Compound & Symmetry & Case & Method & Remark & Result \\
\hline
orthorhombic Li4RbCsAsP & Pmm2 & - & PBEsol+D3(BJ) & doubtful & mh* (harmonic average over directions) 0.467 mₑ \\
trigonal TiAs2O6F2 & P-3 & - & SevenNet-0+D3(BJ) (machine-learned potential) & without LO-TO splitting & ω_max(Γ) 895 cm⁻¹ \\
monoclinic Ga2AlInTeSe3 & Cm & - & r2SCAN+D3(BJ) & - & V/N 27.6 Å^3/atom \\
trigonal PbRaSO6 & P312 & - & LDA & doubtful & mh* (harmonic average over directions) 5.050 mₑ \\
RbAuSeO2 & C2/c & - & r²SCAN & - & static dielectric constant ε0 6.4 \\
trigonal Ga2Cu2ScLa & P-3m1 & at 3 GPa & PBEsol & - & V/N 18.1 Å^3/atom \\
TaNbCo2SiGe & I-4 & - & mBJ & doubtful & mh* (harmonic average over directions) 0.586 mₑ \\
orthorhombic Si3Ge5 & Amm2 & - & PBEsol & - & lowest zone-centre optic mode frequency (negative when imaginary) 63.93 cm⁻¹ \\
tetragonal ScY2MgP & P4/mmm & - & PBEsol & - & V/N 27.4 Å^3/atom \\
rhombohedral TiZrNi2O6 & R3 & - & PBEsol+DMFT & - & calculated band gap 3.57 eV \\
LiNi2Au9 & P-3m1 & - & MACE-MPA-0 (machine-learned potential) & - & V/N 16.5 Å^3/atom \\
tetragonal CdAg2Se4 & I41/a & at 4 GPa & PBEsol & doubtful: the cell's symmetry or starting geometry may have kept it from a lower structure & V/N 20.7 Å^3/atom \\
rhombohedral Pb4BeSSe4 & R3m & - & PBEsol & - & formation enthalpy -0.35 eV per atom \\
rhombohedral Zn4CdS4Te & R3m & at the lattice parameters of MgZn4S4Te & PBEsol & without LO-TO splitting & ω_max(Γ) 344 cm⁻¹ \\
orthorhombic Ni2BaGe2 & Fmmm & - & PET-OMat-S (machine-learned potential) & - & V/N 20.6 Å^3/atom \\
tetragonal PbAgBaNaSe4 & I-4 & - & PBEsol & - & V/N 28.7 Å^3/atom \\